{"compound": "monoclinic ZrO2", "space_group": "P21/c", "system": "Ta on Zr's site next to interstitial O, charge 0, spin 1/2, about C1 symmetry, nucleus: Zr with 8 O at 2.08 to 2.36 Å, 2.11 Å from the atom with the most spin", "method": "r2SCAN on HSE06 geometries", "remark": "this charge is never the stable one", "quadrupolar coupling constant of ⁹¹Zr [MHz]": 25.7, "net spin within the atom's Voronoi cell [electrons]": -0.016}